Calculated properties

W8Nb2Ta(001) (space group C2/m, no. 12), film 20.6 angstroms in thickness / LDA (remark: doubtful: it includes the strain energy of another functional's geometry) / γ_surf: 3.83 J/m2
Zn2MoHf2(100) (space group Cmmm, no. 65), film 5.4 angstroms in thickness / PBEsol / γ_surf: 1.91 J/m2
YFe6Si6 (space group P6/mmm), (10-11) surface, 3.7 Å film / PBEsol / γ_surf: 2.36 J/m2
RuFeIr3 (space group C2/m), (001) surface, 10.2 Å film / PBEsol / γ_surf: 3.24 J/m2
HgSn5Se6(010) (space group C2/m, no. 12), film 12.5 angstroms in thickness / r2SCAN (remark: doubtful: it includes the strain energy of another functional's geometry) / γ_surf: 0.20 J/m2
Mg2Ca6O(111) (space group Fm-3m, no. 225), film 5.8 angstroms in thickness / MACE-MPA-0 (machine-learned potential) / γ_surf: 0.42 J/m2
Ag8Y3(110) (space group C2/m, no. 12), film 7.6 angstroms in thickness / HISS (remark: doubtful: it includes the strain energy of another functional's geometry) / γ_surf: 0.92 J/m2
Fe5Co3 (space group I4/mmm), (100) surface, 5.9 Å film / HSE06 (remark: doubtful: it includes the strain energy of another functional's geometry) / γ_surf: 2.42 J/m2
NaK2SbO4(100) (space group I-4, no. 82), film 15.3 angstroms in thickness / OFR2 (remark: doubtful: it includes the strain energy of another functional's geometry) / γ_surf: 0.36 J/m2
PdTaTiHf(110) (space group P4mm, no. 99), film 9.1 angstroms in thickness / HISS (remark: doubtful: it includes the strain energy of another functional's geometry) / γ_surf: 2.10 J/m2
FeZr3(110) (space group P4/mmm, no. 123), film 6.8 angstroms in thickness / PET-OMat-S (machine-learned potential) / γ_surf: 1.42 J/m2
MoBiO4 (space group Pnc2), (010) surface, 8.1 Å film / PBEsol (remark: doubtful) / γ_surf: 0.27 J/m2